DFT results

Formula, Space group, System, Functional, Result
Hg2 S2 Se1 Sn4 Te3, Pm, -, PET-MAD-S 1.6 (machine-learned potential), vt (polycrystal) 1.376 km/s; ΘD (elastic) 147.1 K
Cu3 Zn1, Pm-3m, "Cu-site Au (AuCu), 1 in 24", SevenNet-l3i5 (machine-learned potential), substitutional energy 0.05 eV
Se3 Ta1 Tl1(010) slab, Pnma, 7.2 Å film, GGA-PBEsol, CBM depth below vacuum 4.20 eV
Mo1 Ta6, I4/mmm, -, HSE, electronic DOS in a window of about ±0.4 eV centered on the Fermi energy 0.948 states/eV per atom